First-principles data

Ga2 Ir1 Zn1 (No. 136) | r2SCAN meta-GGA | formation energy per atom -0.43 eV per atom
O6 Sn2 Sr1 Tl1 (No. 225) | r2SCAN+rVV10 | formation energy per atom -1.89 eV per atom
Hg1 Se3 Sn2 (No. 160) | HSEsol | formation energy per atom -0.35 eV per atom
O12 Sn5 Ti1 (No. 113) | HSE06 hybrid DFT | formation energy per atom -1.92 eV per atom
H2 Mo2 N1 (No. 43) | r2SCAN meta-GGA | formation energy per atom 0.02 eV per atom
RbNi2P2 (C2/m) | r2SCAN meta-GGA | formation energy per atom -0.60 eV per atom
Al10 F36 Mg1 Ni1 Tl2 (No. 2) | r2SCAN meta-GGA | formation energy per atom -3.63 eV per atom
Hg2 Se6 Ta3 (No. 156) | r2SCAN+rVV10 | formation energy per atom -0.74 eV per atom
Li1 Zn3 (No. 62) | r2SCAN meta-GGA | formation energy per atom -0.12 eV per atom
Br1 N3 Y4 (No. 166) | r2SCAN+rVV10 | formation energy per atom -1.81 eV per atom
Sc1 Te1 Ti1 (No. 62) | r2SCAN+rVV10 | formation energy per atom -0.82 eV per atom
Ir4 Ni1 W5 (No. 11) | r2SCAN meta-GGA | formation energy per atom -0.23 eV per atom
O5 Rb3 Re1 (No. 2) | r2SCAN0 | formation energy per atom -1.85 eV per atom
CaTiTa3V2Co2Ru4Sb7 (P1) | r2SCAN meta-GGA | formation energy per atom -0.35 eV per atom
β-Hg(IO3)2 | r2SCAN+rVV10 | formation energy per atom -0.38 eV per atom
Na5C4S2 (Immm) | r2SCAN meta-GGA | formation energy per atom -0.65 eV per atom
Dy3 O6 Y1 (No. 206) | HSE06 hybrid DFT | formation energy per atom -3.72 eV per atom
Sb4O4BrF3 (P21/m) | r2SCAN+rVV10 | formation energy per atom -1.73 eV per atom
F2 O2 Sr2 (No. 12) | r2SCAN meta-GGA | formation energy per atom -3.15 eV per atom
Ba1 Ge1 Sr1 (No. 62) | LAK | formation energy per atom -0.54 eV per atom
ReB2-type MnB2 (No. 194) | r2SCAN meta-GGA | formation energy per atom -0.23 eV per atom [experiment: MnB2 (P6/mmm): formation enthalpy = -94.14 kJ/mol (298 K)]
TbBeGeH (P4/nmm) | r2SCAN meta-GGA | formation energy per atom -0.64 eV per atom
B6 Li2 Sc1 Ti1 (No. 187) | r2SCAN meta-GGA | formation energy per atom -0.68 eV per atom
WC-type TaAs | r2SCAN+rVV10 | formation energy per atom -0.66 eV per atom